DFT results

crystal; system; theory; remark; result
amorphous InGaZnO4 of low density (4.75 g/cm³); "O atom (bonded to 2 Ga; to 1 In and 2 Ga without the defect; 3.52 Å from the defect) at an O vacancy (charge 0; the missing O was bonded to 2 In and 1 Ga; nearest metals Ga at 1.9 Å, In at 1.9 Å, In at 2.4 Å, Zn at 3.3 Å and Zn at 3.4 Å)"; r²SCAN; "such values missed their lab check; a learned potential made the glass; the structure isn't a minimum in HSE06"; "electric quadrupole coupling constant C_Q of the O-17 nucleus -4.49 MHz; EFG asymmetry parameter η 0.77"
amorphous Ga-Zn mixed oxide with a molar Ga-to-Zn ratio of 1:5; O atom (bonded to 4 Zn at 1.88 to 2.34 Å), defect-free, melt-quenched sample 2; LAK on r²SCAN geometries; "such values missed their lab check; a learned potential made the glass; the sign means little, as η is near 1"; electric quadrupole coupling constant C_Q of the O-17 nucleus -2.90 MHz
amorphous In-Ga-Zn oxide (In:Ga:Zn = 1:1:2); "O atom (neighbours Zn at 1.92 Å (which has 4 O), In at 2.13 Å (5 O), Ga at 2.16 Å (4 O), In at 2.21 Å (6 O); 2.45 Å from the defect) at an O vacancy (charge 0; the missing O was bonded to 2 Ga and 1 Zn; nearest metals Ga at 1.6 Å, Ga at 1.6 Å, Zn at 2.4 Å, Zn at 3.2 Å and Zn at 3.6 Å)"; LAK on r²SCAN geometries; "such values missed their lab check; a learned potential made the glass"; "electric quadrupole coupling constant C_Q of the O-17 nucleus -2.55 MHz; EFG asymmetry parameter η 0.31"
amorphous indium gallium zinc oxide with an atomic ratio of In:Ga:Zn = 2:2:1; O atom (bonded to 4 In at 2.10 to 2.18 Å), defect-free, melt-quenched sample 5; r²SCAN with semicore states; "such values missed their lab check; a learned potential made the glass"; electric quadrupole coupling constant C_Q of the O-17 nucleus 3.45 MHz
amorphous indium gallium zinc oxide with an atomic ratio of In:Ga:Zn = 4:1:1; O atom (bonded to 4 In at 2.13 to 2.27 Å), defect-free, melt-quenched sample 1; HSE06 on r²SCAN geometries; "such values missed their lab check; a learned potential made the glass"; electric quadrupole coupling constant C_Q of the O-17 nucleus -2.18 MHz
amorphous In-Ga mixed oxide with a molar In-to-Ga ratio of 3:1; "O atom (bonded to 2 In and 1 Ga; 3.16 Å from the defect) at an O vacancy holding two H (charge +2; as one H on metal and a hydroxyl; the missing O was bonded to 3 In; nearest metals In at 1.8 Å, In at 2.2 Å, In at 2.3 Å, In at 3.7 Å and In at 3.7 Å)"; HSE06 on r²SCAN geometries; "such values missed their lab check; a learned potential made the glass"; electric quadrupole coupling constant C_Q of the O-17 nucleus 5.27 MHz
amorphous In-Ga-Zn oxide (In:Ga:Zn = 1:3:2); O atom (bonded to 2 In and 2 Zn at 1.97 to 2.26 Å), defect-free, quenched sample 7; HSE06 on r²SCAN geometries; "such values missed their lab check; a learned potential made the glass; the sign means little, as η is near 1"; electric quadrupole coupling constant C_Q of the O-17 nucleus -1.58 MHz
amorphous indium gallium zinc oxide with an atomic ratio of In:Ga:Zn = 4:2:3; "O atom (bonded to 2 In and 1 Ga; 3.09 Å from the defect) at an O vacancy holding one H (charge -1; as H on metal; the missing O was bonded to 2 In and 1 Ga; nearest metals In at 1.9 Å, In at 2.1 Å, Ga at 2.9 Å, In at 3.1 Å and Ga at 3.2 Å)"; HSE06 on r²SCAN geometries; "such values missed their lab check; a learned potential made the glass; it may ionize in a larger cell; metals trap two of the electrons, and in HSE06 such forms are almost never as stable as charge +1; includes a lasting rearrangement of the glass"; electric quadrupole coupling constant C_Q of the O-17 nucleus 5.47 MHz